lithium bromide, slab model of the (11-20) surface, roughly 8 angstroms thick; hybrid DFT (HSE06); calculated band gap 6.16 eV
tetragonal indium bismuthide (space group P4/nmm, #129), (100) facet, 4.9 Å thick layer; DFT (LDA) (remark: doubtful: it includes the strain energy of another functional's geometry); surface formation energy 0.48 J/m^2